First-principles data

When HI* on dmbd-precovered Ru(0001) (1.3 dmbd/nm²) (1.59 nm² cell, dmbd: 2,3-dimethylbutadiene) is calculated with rev-vdW-DF2, the Bader charge on the adsorbate (net) is -0.02 e, the adsorption-induced work function change is -0.14 eV and the largest harmonic frequency of the adsorbed species is 1361 cm-1.

When SiCl2N(CH3)2* on NiSi(010) (Ni/Si termination, cell with b < a < c) is calculated with rev-vdW-DF2, the Bader charge on the adsorbate (net) is -0.33 e, the change in work function due to adsorption of one adsorbate per 1.16 nm² is -0.33 eV and the largest harmonic frequency of the adsorbed species is 3030 cm-1.

We ran r2SCAN+rVV10 on EtSH adsorbed on amorphous Si3N4 with 4.3 F and 4.3 NH per nm² (associative (non-dissociative) adsorption at 0.86 nm⁻²) (remark: one small patch, and a learned potential made the glass; the surface is metastable, as it has a lower form) and found that its Bader charge on the adsorbate (net, positive for electron loss) is 0.04 e and its adsorption-induced vacuum level shift is -0.36 eV.

We ran rev-vdW-DF2 on atomic H on tetragonal-phase WSi2(112), Si termination, precovered by 9.6 CO groups per nm² (A = 1.24 nm²) (remark: the surface itself rearranges; the layer rearranges into a lower form than its reference; the search may have missed a lower arrangement of the layer; may include a further rebuilding of the surface; the layer is metastable) and found that its Bader charge on the adsorbate (net) is -0.57 e, its adsorption-induced work function change is 0.08 eV and its largest harmonic frequency of the adsorbed species is 2121 cm-1.